Simulation summary

TiN (Fm-3m), under a constant hydrostatic tension of 2 GPa, in tension along [111], other stresses relaxed, stress and strain counted from the hydrostatic state by r2SCAN => length of the most stretched Ti–N bond at 12.5% tensile strain 2.182 Å